Computed values

According to LDA, C1 O4 Ti1 (P6_3mc) has a calculated E_g^dir of 3.514 eV.
According to PBEsol, KAg3Se2 (C2/m) (+2.4% biaxial strain in the (010) plane, other dimensions held) has a strain-induced change in total energy of 5.889 meV per atom and an average in-plane stress (σ_xx + σ_yy)/2 (tensile > 0) of 1.616 GPa.
At the PBEsol level, a 2D sheet of As1 Cl1 Ta1 (+3.2% uniaxial strain along a shortest lattice vector) (remark: doubtful: the cells may differ in a second way, such as a distortion that only some of them made, so their differences needn't come from the stated change) shows a density of states within about 0.2 eV of the Fermi energy of 0.395 states/eV per atom, a strain-induced change in total energy of -9.403 meV per atom and a uniaxial membrane stress (negative in compression) of -1.306 N/m.
At the PBE level, the Be-Pt compound Be5Pt (F-43m) shows a G_VRH of 161.3 GPa, an aggregate Young's modulus Y (VRH) of 367.2 GPa, a C11 of 397.4 GPa, a C12 of 54.95 GPa, a C44 of 155.0 GPa and a ν_VRH of 0.138.
At the PET-OMAD-S (machine-learned potential) level, C1 Ge3 Si8 (Cm) (-4.5% uniaxial strain along [100]) shows a V/N of 19.3 Å^3/atom.
According to PBEsol, sphalerite (ZnS) (+0.5% biaxial strain in the (001) plane) has a crystallographic density D_x of 4.199 g/cm³, a nearest-neighbor distance averaged over all atoms of 2.322 Å, a d_min(Zn–first shell) of 2.322 Å, a maximum distance from Zn to its first-shell neighbors of 2.322 Å and an ε_⊥ (normal to the (001) plane) of -0.612 %. Experiment gives unstrained ZnS (cubic, F-43m) a density of 4.087 g/cm³ (298 K).
At the PBEsol level, a 2D sheet of gallium telluride (GaTe) (-0.75% uniaxial strain along a shortest lattice vector) shows a strain-induced change in total energy of 0.444 meV per atom and a uniaxial membrane stress (negative in compression) of -0.450 N/m.
According to PET-MAD-S 1.6 (machine-learned potential), As2 Cu3 I2 Ta1 (Cmm2) (remark: without LO-TO splitting) has a top zone-centre optical mode of 282 cm-1.
According to PBEsol, Ge2 O6 Pb1 Sr1 (P4/mmm) has a V/N of 11.2 Å^3/atom.
At the PBEsol level, a sheet of HfNbS4 (on the lattice of HfNbSe4) shows a nearest-neighbor distance averaged over all atoms of 2.499 Å, a thickness excluding van der Waals radii of 2.919 Å and a mean S-site bond distance (CN = 3) of 2.517 Å.
At the HSE06@PBE level, sodium zinc bromide (Na2ZnBr4) (Pnma) (-0.75% biaxial strain in the (001) plane) shows a calculated energy band gap of 5.01 eV.
At the MACE-MPA-0 (machine-learned potential) level, monoclinic Cr3Se4 (C2/m) (+1% uniaxial strain along [010]) shows a strain-induced change in total energy of 0.555 meV per atom and a uniaxial stress σ (positive in tension) of 0.874 GPa.
At the PBEsol level, lead ruthenium tantalum oxide (Pb2RuTaO6) (P4/mmm) shows a formation enthalpy of -1.70 eV per atom.
According to PET-OMAD-S (machine-learned potential), HgCdSeTe (Pmm2) (remark: without LO-TO splitting) has a top zone-centre optical mode of 170 cm-1.
According to MACE-MPA-0 (machine-learned potential), the Pt-Ag-Cu-Al compound PtAgCuAl (Pmmm) (+0.5% uniaxial strain along [010]) has a strain-induced change in total energy of 0.095 meV per atom and a uniaxial stress σ (positive in tension) of 0.407 GPa.
At the TPSS level, Cd1 Se1 Sn1 Te1 (P-6m2) (on the lattice of CdGeTeSe) shows a calculated energy band gap of 0.00 eV.